Simulation summary

1. V₂Mn₃Ga in P-3m1: DFT (r2SCAN) shear modulus 76 GPa, elastic modulus (E) 177 GPa
2. NaBi₂VO₆ in Cc: r²SCAN+rVV10 volume per atom 15 Å³/atom
3. Rh3IrW2O12 in Cmm2: r²SCANh volume per atom 11 Å³/atom
4. Cs₂Ti₂NbTe₅ in P-6m2: PBEsol+DMFT at 600 K with a fixed double counting, paramagnetic DMFT spectral gap in the paramagnetic state 0.0 eV, DMFT mass enhancement 1.93, DMFT electronic specific heat coefficient per formula unit 51.0 mJ/(mol K²), largest instantaneous local magnetic moment along one axis from DMFT 1.81 Bohr magnetons, largest screened local moment along one axis from paramagnetic DMFT 0.89 Bohr magnetons
5. Ti₂Zn₃Si in P-1: DFT (r2SCAN) D_calc 6.01 g/cm3, E_compound − E_competing phases 57 meV atom⁻¹, cohesive energy of the solid 3.45 eV per atom, DOS(E_F) 0.38 per eV per atom
6. MnPdGa (0001) surface in P6₃/mmc: DFT (r2SCAN) E_surf 1.3 J/m2
7. MoP₂S₂ (0001) surface in P3m1: r²SCAN+rVV10 E_surf 0.1 J/m2
8. Cu₂BeO₃ in P-4m2: r²SCAN+U D_calc 5.59 g/cm3, E_compound − E_competing phases 792 meV atom⁻¹
9. Mn₅SiO₁₂ in Cmmm: DFT (r2SCAN) D_calc 5.10 g/cm3, E_compound − E_competing phases 40 meV atom⁻¹, cohesive energy of the solid 5.19 eV per atom
10. La₂MoO₆ in P2₁/c: DFT (r2SCAN) D_calc 6.83 g/cm3, E_compound − E_competing phases 102 meV atom⁻¹, cohesive energy of the solid 6.47 eV per atom
11. BiSbSe₄ in R-3m: r²SCAN+rVV10 magnetic moment per atom 0.0 μ_B/atom
12. TlBa₂IrTa₂O₉ in P-3m1: DFT (r2SCAN) shear modulus 105 GPa, elastic modulus (E) 266 GPa
13. CoMnO₄ in I4₁md: hybrid DFT (HSE06) calculated E_g 1.0 eV
14. K3LiGe4 in Pnma: hybrid DFT (HSE06) calculated E_g 1.7 eV
15. NiRh₂O₄ in Imma: r²SCAN+U maximum magnetic moment on an individual atom 1.63 Bohr magnetons, saturation magnetization 0.00 T, min(E_non-FM) − E_FM -5 meV per magnetic atom
16. GaSi₅ in P-3m1: DFT (r2SCAN) heat of formation 0.0 eV per atom